Computed values

r²SCAN gives Rb<sub>6</sub>OBr<sub>4</sub> (space group R-3c, rhombohedral) a bulk modulus of 13 GPa.
r²SCAN gives TiMnFe4 (space group P-3m1) a rigidity modulus of 56 GPa and an E of 145 GPa.
r²SCAN predicts that NiPt4Zn3 (space group I4/mmm) has a rigidity modulus of 74 GPa and an E of 198 GPa.
r²SCAN predicts that Hf<sub>4</sub>TaOs<sub>5</sub> (1 1 1) (space group P4/mmm, tetragonal) has a workfunction of 4.39 eV.
r²SCAN predicts that ZnIn<sub>2</sub>SnAs<sub>4</sub> (space group I-42m, tetragonal) has a bulk modulus of 60 GPa.
r²SCAN+U gives Ba<sub>24</sub>RuV<sub>7</sub>O<sub>40</sub> (space group I-4m2, tetragonal) a volume of 17.6 Å³/atom.
r²SCAN, averaged at 300 K, over all directions gives Sc<sub>3</sub>IrO<sub>6</sub> (space group R-3, rhombohedral) an average hole effective mass of 3.78 m_e.
RPBE predicts that ScTi<sub>3</sub>N<sub>4</sub> (2 0 1) (space group Cmmm, orthorhombic) has a non-dissociative N<sub>2</sub> adsorption energy with the RPBE functional of -0.10 eV.